r2SCAN+rVV10 gives structurally rearranged OH-functionalized amorphous InGaZnO4 that has adsorbed 0.9 HCl molecules per square nanometer (1.16 nm² cell) (remark: a rebuilt layer, which a real surface needn't reach; from a provisional projection; one patch of a glass that a learned potential made) a ⟨ICOHP⟩ of H–O bonds, added H bound to 1 O of -9.15 eV and an ICOBI-derived mean bond order of H–O bonds formed by added H having 1 O in the first coordination shell of 0.71. r2SCAN+rVV10 predicts that hydroxylated rutile SnO2(110), with 4.7 terminal OH and 4.7 bridging OH per nm², after adsorbing 4.7 HF per nm² (1.29 nm² cell) (remark: from a provisional projection; sensitive to the slab's thickness) has a ⟨ICOHP⟩ of H–O bonds, added H bound to 1 O of -9.23 eV and an ICOBI-derived mean bond order of H–O bonds formed by added H having 1 O in the first coordination shell of 0.79. r2SCAN+rVV10 predicts that HCl-treated amorphous HfO2 with 5.0 HCl/nm² adsorbed on a surface that started with 6.7 OH/nm² (1.20 nm² cell) (remark: a rebuilt layer, which a real surface needn't reach; from a provisional projection; one patch of a glass that a learned potential made) has a ⟨ICOHP⟩ of H–O bonds, added H bound to 1 O of -8.83 eV and an ICOBI-derived mean bond order of H–O bonds formed by added H having 1 O in the first coordination shell of 0.72. r2SCAN+rVV10 predicts that bixbyite-type In2O3(111) prehydroxylated with 3.4 OH/nm² in bridge sites, after uptake of 1.1 HCl/nm² (1.78 nm² cell) (remark: a rebuilt layer, which a real surface needn't reach; from a provisional projection) has a ⟨ICOHP⟩ of H–O bonds, added H bound to 1 O of -9.02 eV and an ICOBI-derived mean bond order of H–O bonds formed by added H having 1 O in the first coordination shell of 0.75. r2SCAN+rVV10 predicts that the HBr/wz-ZnO(10-10) adsorption system (3.0 molecules nm⁻², initially bare surface) (1.34 nm² cell) (remark: from a provisional projection) has a ⟨ICOHP⟩ of H–O bonds, added H bound to 1 O of -9.28 eV and an ICOBI-derived mean bond order of H–O bonds formed by added H having 1 O in the first coordination shell of 0.78. r2SCAN+rVV10 gives structurally rearranged OH-functionalized amorphous Ta2O5 that has adsorbed 6.3 HF molecules per square nanometer (1.27 nm² cell) (remark: a rebuilt layer, which a real surface needn't reach; from a provisional projection; one patch of a glass that a learned potential made) a ⟨ICOHP⟩ of H–O bonds, added H bound to 1 O of -9.25 eV and an ICOBI-derived mean bond order of H–O bonds formed by added H having 1 O in the first coordination shell of 0.74. r2SCAN+rVV10 predicts that hydroxylated monoclinic ZrO2(-111), with 4.5 bridging OH per nm², after adsorbing 4.5 HF per nm² (1.33 nm² cell) (remark: a rebuilt layer, which a real surface needn't reach; from a provisional projection) has a ⟨ICOHP⟩ of H–O bonds, added H bound to 1 O of -9.19 eV and an ICOBI-derived mean bond order of H–O bonds formed by added H having 1 O in the first coordination shell of 0.77. r2SCAN+rVV10 gives restructured clean β-Ga2O3(010) after a surface uptake of 7.3 HF nm⁻² (1.37 nm² cell) (remark: a rebuilt layer, which a real surface needn't reach; from a provisional projection) a ⟨ICOHP⟩ of H–O bonds, added H bound to 1 O of -9.10 eV and an ICOBI-derived mean bond order of H–O bonds formed by added H having 1 O in the first coordination shell of 0.73. r2SCAN+rVV10 gives a rearranged model of F-containing a-Al2O3 with HF adsorbed at an areal density of 3.6 nm⁻² (1.11 nm² cell) (remark: a rebuilt layer, which a real surface needn't reach; from a provisional projection; one patch of a glass that a learned potential made) a ⟨ICOHP⟩ of H–O bonds, added H bound to 1 O of -8.94 eV and an ICOBI-derived mean bond order of H–O bonds formed by added H having 1 O in the first coordination shell of 0.72. r2SCAN+rVV10 gives a rearranged model of F-containing a-SiO2 with HF adsorbed at an areal density of 0.7 nm⁻² (1.45 nm² cell) (remark: a rebuilt layer, which a real surface needn't reach; from a provisional projection; one patch of a glass that a learned potential made) a ⟨ICOHP⟩ of H–O bonds, added H bound to 1 O of -9.25 eV and an ICOBI-derived mean bond order of H–O bonds formed by added H having 1 O in the first coordination shell of 0.78. r2SCAN+rVV10 gives bixbyite-type Y2O3(111) prehydroxylated with 3.1 OH/nm² in bridge sites, after uptake of 1.0 HF/nm² (1.94 nm² cell) (remark: from a provisional projection) a ⟨ICOHP⟩ of H–O bonds, added H bound to 1 O of -9.37 eV and an ICOBI-derived mean bond order of H–O bonds formed by added H having 1 O in the first coordination shell of 0.83. r2SCAN+rVV10 gives rearranged fluorinated rutile TiO2(110) with F at terminal and bridging sites, after HF adsorption to a coverage of 0.9 nm⁻² (1.15 nm² cell) (remark: from a provisional projection; sensitive to the slab's thickness) a ⟨ICOHP⟩ of H–O bonds, added H bound to 1 O of -9.32 eV and an ICOBI-derived mean bond order of H–O bonds formed by added H having 1 O in the first coordination shell of 0.75.